[Boltzmann equation in the hybrid HSE06] ZnHf₂Zr₃Ta₂O₁₆ (space group P1, #1), temperature: 300: average lattice thermal conductivity at 300 K from the Boltzmann transport equation (HSE06) = 3.73 W m-1 K-1, HSE06 Boltzmann-transport lattice thermal conductivity κl along the poorest-conducting direction at 300 K = 3.05 W m-1 K-1, max/min LTC anisotropy at 300 K (DFT-HSE06 + BTE) = 1.44, mean frequency-normalised phonon linewidth at 300 K from HSE06 Boltzmann transport = 2.50 %, ratio of coherences' conductivity κC to total lattice thermal conductivity at 300 K (Boltzmann equation, HSE06) = 19.52 %